Calculated properties

* La8Co4In in C2/m: r²SCAN m(In) 0.05 μ_B
* CaLa$_{5}$ in No. 123: r²SCAN net magnetization 0.00 μB/atom
* LaC in No. 12: r²SCAN lightness (L*) 72, colour parameter a* 0.00, CIELAB yellow-blue coordinate b* 2, chroma in the CIE L*a*b* colour space 2
* Tl3CuMn2Cl8 in P-3m1: r²SCAN+U+rVV10 mean atoms-in-molecules (AIM) basin volume for Tl 31.7 Å^3, mean atoms-in-molecules (AIM) basin volume for Cu 12.0 Å^3, mean atoms-in-molecules (AIM) basin volume for Mn 13.6 Å^3, mean atoms-in-molecules (AIM) basin volume for Cl 30.2 Å^3
* La$_{2}$RhIrGe$_{4}$ in No. 38: r²SCAN mean atoms-in-molecules (AIM) basin volume for La 22.0 Å^3, mean atoms-in-molecules (AIM) basin volume for Rh 20.2 Å^3, mean atoms-in-molecules (AIM) basin volume for Ir 22.9 Å^3, mean atoms-in-molecules (AIM) basin volume for Ge 19.8 Å^3
* Ti$_{6}$InGe in No. 38: r²SCAN n(Ge 4s) per atom summed over filled states 1.4, Ge 4s-band center vs. E$_{F}$ (occupied states) -9.09 eV, n(Ge 4p) per atom summed over filled states 3.3, Ge 4p-band center vs. E$_{F}$ (occupied states) -3.08 eV
* Hf2PtGe2 in C2/m: r²SCAN n(Hf 5d) per atom summed over filled states 3.1, Hf 5d-band center vs. E$_{F}$ (occupied states) -2.83 eV, n(Pt 5d) per atom summed over filled states 8.9, Pt 5d-band center vs. E$_{F}$ (occupied states) -4.73 eV, n(Ge 4s) per atom summed over filled states 1.3, Ge 4s-band center vs. E$_{F}$ (occupied states) -9.93 eV
* La$_{4}$SiBi$_{2}$ in No. 122: r²SCAN+rVV10 density of states at the Fermi level 0.66 per eV per atom